{"compound": "In3Al2GaN6", "space_group": "P31m", "method": "PBE+D3(BJ)", "remark": "doubtful: it includes the strain energy of another functional's geometry", "excess enthalpy over a mechanical mixture of P3m1 InGaN2 and P3m1 InAlN2 [meV atom⁻¹]": -2.404}